Calculated properties

Within RPBE//r2SCAN+rVV10, the reaction Zn* + 2 F* + CH3CN(g) → Zn vacancy + ZnF2(CH3CN)(g) at a top Zn atom (originally bonded to 5 F) on (110)-oriented ZnF$_{2}$ surface (simulation cell with a 1.65 nm² cross-section parallel to the surface) (remark: not checked against measurements) is found to have an energy change of the overall reaction per etched atom of 1.43 eV.
Within ωB97M-V//r2SCAN+rVV10, the etch reaction SnF4(s) + Htfac(g) → SnF3(tfac)(g) + HF(g) (tfac = trifluoroacetylacetonate) of bulk SnF4 [I4/mmm] (remark: only r2SCAN+rVV10 has a lab check's verdict) is found to have an energy change of the overall reaction per etched atom of 1.62 eV.
Within rev-vdW-DF2//r2SCAN+rVV10, the reaction Co* + 2 Hhfac(g) → Co(hfac)2(g) + H2(g) at the added Co atom (originally bonded to 3 Co) on Co(0001) with an adatom (1.31 nm² cell) (remark: not checked against measurements; another spin state is close in energy) is found to have an energy change of the overall reaction per etched atom of -0.19 eV.
Within HSE06-D3(BJ)//r2SCAN+rVV10, the etch reaction CuCl2(s) + 2 H2O(g) → Cu(OH)2(g) + 2 HCl(g) of bulk CuCl2 [C2/m] (remark: only r2SCAN+rVV10 has a lab check's verdict; a structure isn't fully relaxed) is found to have an energy change of the overall reaction per etched atom of 3.81 eV.
Within RPBE//r2SCAN+rVV10, the reaction Cu* + Br* + Hhfac(g) → Cu vacancy + Cu(hfac)(g) + HBr(g) at a top Cu atom (originally bonded to 3 Br) on CuBr(110) (1.78 nm² cell) (remark: r2SCAN+rVV10 missed its lab check on which materials etch; the whole slab distorted, so it may not be the real surface) is found to have an energy change of the overall reaction per etched atom of 1.91 eV.
The etch reaction GaF3(s) + 3 H(Me2amd)(g) → Ga(Me2amd)3(g) + 3 HF(g) (Me2amd = N,N'-dimethylacetamidinate) of crystalline GaF$_{3}$ [R-3c] was studied in RPBE//r2SCAN+rVV10 (remark: only r2SCAN+rVV10 has a lab check's verdict), where its energy change of the overall reaction per etched atom equals 1.96 eV.
Within HSE06-D3(BJ)//r2SCAN+rVV10, the etch reaction CuCl(s) + Hacnac(g) → Cu(acnac)(g) + HCl(g) (acnac = 4-iminopent-2-en-2-olate) of bulk CuCl [F-43m] (remark: only r2SCAN+rVV10 has a lab check's verdict) is found to have an energy change of the overall reaction per etched atom of 2.78 eV.
The reaction Hf* + 4 F* + 3 HI(g) → Hf vacancy + HfFI3(g) + 3 HF(g) at a top Hf atom (originally bonded to 6 F) on HfOF$_{2}$ in the amorphous phase (simulation cell with a 1.39 nm² cross-section parallel to the surface) was studied in r2SCAN+rVV10 (remark: this method missed its lab check on which materials etch; one site of one small amorphous model), where its energy change of the overall reaction per etched atom equals 3.93 eV.